First-principles data

At the HSE level, tetragonal AsLiNpO (No. 129) shows a calculated energy gap of 0.00 eV.
According to HSE, monoclinic rhodium fluoride (RhF3) (No. 15) has a calculated energy gap of 2.36 eV.